Simulation summary

iridium nickel silicide (IrNiSi2) (Pmm2, No. 25); rSCAN; density of states N(E) averaged over approximately EF ± 0.4 eV: 0.282 states/eV per atom
tin oxide (Sn5O6) (P21/c, No. 14), under uniaxial strain of +2% in the [001] direction; PBE+D3(BJ); volume per atom: 18 Å³/atom
gallium nitride (GaN), (0001) biaxial strain, ε = -2%; PBE; harmonic average of the effective mass of holes over crystal directions: 0.427 m0; E(ε) − E(0): 12.28 meV/atom; ⟨σ∥⟩ (tension positive): -8.665 GPa [measured: unstrained GaN (P63mc): hole mass = 0.6 m_e (density-of-states)]
yttrium scandium indium nitride (YSc3InN5) (Cm, No. 8), (010) biaxial strain, ε = -0.5%; PBEsol; harmonic average of the effective mass of holes over crystal directions: 0.575 m0; E(ε) − E(0): 0.891 meV/atom; ⟨σ∥⟩ (tension positive): -2.155 GPa